Simulation summary

When cubic NbP in F-43m, #216 is calculated with PET-OMAD-S (machine-learned potential), the energy relative to the I41md phase is 1081 meV atom⁻¹.